Simulation summary

## MgTcH8 [#2]
r2SCAN results
average volume per atom: 8 Å³ per atom

## FeAg7O2 [#166]
r2SCAN results
average volume per atom: 15 Å³ per atom

## Ba2SiO3(CO3) [P1]
r2SCAN results
average volume per atom: 16 Å³ per atom

## Zn2GeSe4 [Fd-3m]
r2SCAN results
average volume per atom: 22 Å³ per atom

## FeHAs2O7 [#1]
r2SCAN+U results
average volume per atom: 12 Å³ per atom

## Ti5Te6 [C2/m]
r2SCAN+D4 results
average volume per atom: 24 Å³ per atom

## Mn3Rh4Sn [#139]
r2SCAN results
average volume per atom: 15 Å³ per atom

## Ni2BeGaGe [#156]
r2SCAN results
average volume per atom: 12 Å³ per atom